Calculated properties

compound	symmetry	system	functional	remark	result
Cu	Fm3̄m, No. 225	periodically ordered alloy containing 1 Ga_Cu per 16 Cu lattice sites, neutral Cu15Ga cell of symmetry Im-3m, in tension along [110], other stresses relaxed	r2SCAN meta-GGA	-	true stress σ at a tensile strain of 8.1% 4.81 GPa; true stress σ at a tensile strain of 8.8% 4.66 GPa; true stress σ at a tensile strain of 10% 4.16 GPa
TiSi2	P6222	C40 structure, in tension along [2-1-10], other stresses relaxed	r2SCAN meta-GGA	-	true stress σ at a tensile strain of 15% 24.6 GPa; true stress σ at a tensile strain of 17.5% 24.0 GPa
BAs	F4̄3m, No. 216	in uniaxial strain normal to (111), lateral lattice held	DFT (PBEsol)	-	true stress σ at a tensile strain of 1.2% 3.97 GPa; true stress σ at a tensile strain of 3% 9.44 GPa; true stress σ at a tensile strain of 6% 17.2 GPa; true stress σ at a tensile strain of 9% 23.1 GPa; true stress σ at a tensile strain of 12% 27.2 GPa; true stress σ at a tensile strain of 15% 28.8 GPa
Nb	Im3̄m, No. 229	in tension along [100], other stresses relaxed	RPBE	past the first instability in r2SCAN	true stress σ at a tensile strain of 5% 6.86 GPa
Ge	Fd3̄m, No. 227	periodically ordered alloy containing 1 P_Ge per 16 Ge lattice sites, neutral Ge15P cell of symmetry R3m, in tension along [111], other stresses relaxed	r2SCAN meta-GGA	-	true stress σ at a tensile strain of 15% 12.0 GPa; true stress σ at a tensile strain of 17.5% 12.4 GPa; true stress σ at a tensile strain of 20% 12.1 GPa
HfSi₂	Cmcm, No. 63	C49 structure, axes c < a < b, in tension along [100], other stresses relaxed	r2SCAN meta-GGA	-	true stress σ at a tensile strain of 1% 2.06 GPa; true stress σ at a tensile strain of 2.5% 4.97 GPa; true stress σ at a tensile strain of 5% 9.52 GPa; true stress σ at a tensile strain of 7.5% 13.5 GPa; true stress σ at a tensile strain of 10% 16.8 GPa
HfN	Fm-3m	in tension along [111], other stresses relaxed	RPBE	-	true stress σ at a tensile strain of 1% 2.99 GPa; true stress σ at a tensile strain of 2.5% 7.33 GPa; true stress σ at a tensile strain of 5% 14.2 GPa; true stress σ at a tensile strain of 7.5% 21.0 GPa; true stress σ at a tensile strain of 10% 28.0 GPa; true stress σ at a tensile strain of 12.5% 34.9 GPa
WS₂	P6₃/mmc, No. 194	2H polytype, in tension along [2-1-10], other stresses relaxed	r2SCAN+rVV10	the structure may change to another form before the highest stress	true stress σ at a tensile strain of 15.3% 20.2 GPa; true stress σ at a tensile strain of 15.6% 20.3 GPa; true stress σ at a tensile strain of 15.9% 20.4 GPa; true stress σ at a tensile strain of 16.2% 20.2 GPa; true stress σ at a tensile strain of 16.6% 20.5 GPa; true stress σ at a tensile strain of 16.9% 20.6 GPa
Ru	Fm-3m	in uniaxial strain normal to (100), lateral lattice held	RPBE	-	true stress σ at a tensile strain of 1.2% 5.14 GPa; true stress σ at a tensile strain of 3% 12.1 GPa; true stress σ at a tensile strain of 6% 22.4 GPa
Y2O3	Ia-3	bixbyite-type structure, in tension along [100], other stresses relaxed	RPBE	-	true stress σ at a tensile strain of 1% 1.42 GPa; true stress σ at a tensile strain of 2.5% 3.66 GPa; true stress σ at a tensile strain of 5% 7.67 GPa; true stress σ at a tensile strain of 7.5% 11.9 GPa; true stress σ at a tensile strain of 10% 16.3 GPa; true stress σ at a tensile strain of 12.5% 20.7 GPa
Ni2Al3	P-3m1	D513 structure, in tension along [2-1-10], other stresses relaxed	DFT (PBEsol)	past the first instability in r2SCAN	true stress σ at a tensile strain of 17.5% 24.7 GPa; true stress σ at a tensile strain of 20% 25.5 GPa; true stress σ at a tensile strain of 22.5% 25.8 GPa; true stress σ at a tensile strain of 25% 25.6 GPa; true stress σ at a tensile strain of 27.5% 25.0 GPa
W	Pm-3n	A15 structure, in tension along [100], other stresses relaxed	r2SCAN meta-GGA	-	true stress σ at a tensile strain of 1% 5.55 GPa; true stress σ at a tensile strain of 2.5% 13.2 GPa; true stress σ at a tensile strain of 5% 23.9 GPa; true stress σ at a tensile strain of 7.5% 32.2 GPa; true stress σ at a tensile strain of 10% 37.7 GPa; true stress σ at a tensile strain of 12.5% 40.6 GPa
InAs	F-43m	in uniaxial strain normal to (110), lateral lattice held	RPBE	-	true stress σ at a tensile strain of 18% 8.06 GPa; true stress σ at a tensile strain of 21% 8.34 GPa; true stress σ at a tensile strain of 24% 8.40 GPa; true stress σ at a tensile strain of 27% 8.28 GPa; true stress σ at a tensile strain of 30% 8.00 GPa
V	Im-3m	in tension along [100], other stresses relaxed	r2SCAN meta-GGA	past the first instability in r2SCAN	true stress σ at a tensile strain of 7.5% 10.9 GPa; true stress σ at a tensile strain of 10% 13.5 GPa; true stress σ at a tensile strain of 12.5% 15.8 GPa; true stress σ at a tensile strain of 15% 17.3 GPa; true stress σ at a tensile strain of 17.5% 17.9 GPa; true stress σ at a tensile strain of 18.8% 17.7 GPa
AlN	F-43m	in tension along [110], other stresses relaxed	r2SCAN meta-GGA	-	true stress σ at a tensile strain of 15% 31.3 GPa; true stress σ at a tensile strain of 17.5% 32.8 GPa; true stress σ at a tensile strain of 18.6% 33.0 GPa; true stress σ at a tensile strain of 20% 32.7 GPa
NbSi2	P6222	C40 structure, in tension along [10-10], other stresses relaxed	DFT (PBEsol)	-	true stress σ at a tensile strain of 15% 26.6 GPa; true stress σ at a tensile strain of 16.4% 26.8 GPa; true stress σ at a tensile strain of 17.5% 26.5 GPa; true stress σ at a tensile strain of 18.8% 26.0 GPa; true stress σ at a tensile strain of 20% 25.2 GPa
RuAl	Pm3̄m, No. 221	in tension along [210], other stresses relaxed	r2SCAN meta-GGA	past the first instability in r2SCAN	true stress σ at a tensile strain of 22.5% 21.6 GPa
ScN	Fm-3m	in tension along [111], other stresses relaxed	DFT (PBEsol)	-	true stress σ at a tensile strain of 1% 4.05 GPa; true stress σ at a tensile strain of 2.5% 10.1 GPa; true stress σ at a tensile strain of 5% 20.0 GPa; true stress σ at a tensile strain of 7.5% 29.7 GPa
NbAl₃	I4/mmm, No. 139	D022 structure, under a constant hydrostatic pressure of 8 GPa, in tension along [001], other stresses relaxed, stress and strain counted from the hydrostatic state	RPBE	past the first instability in r2SCAN	true stress σ at a tensile strain of 20% 35.0 GPa; true stress σ at a tensile strain of 22.5% 36.2 GPa; true stress σ at a tensile strain of 25% 36.8 GPa; true stress σ at a tensile strain of 27.5% 36.9 GPa; true stress σ at a tensile strain of 30% 36.6 GPa; true stress σ at a tensile strain of 32.5% 36.1 GPa
SiC	P6₃mc, No. 186	wurtzite structure, in tension along [2-1-10], other stresses relaxed	DFT (PBEsol)	-	true stress σ at a tensile strain of 15% 47.9 GPa; true stress σ at a tensile strain of 17.5% 51.7 GPa; true stress σ at a tensile strain of 20% 54.5 GPa; true stress σ at a tensile strain of 22.5% 56.6 GPa; true stress σ at a tensile strain of 25% 57.8 GPa; true stress σ at a tensile strain of 27.5% 58.1 GPa
GaSb	F4̄3m, No. 216	in tension along [221], other stresses relaxed	RPBE	-	true stress σ at a tensile strain of 15% 7.08 GPa; true stress σ at a tensile strain of 17.5% 7.28 GPa; true stress σ at a tensile strain of 18.8% 7.18 GPa; true stress σ at a tensile strain of 20% 6.85 GPa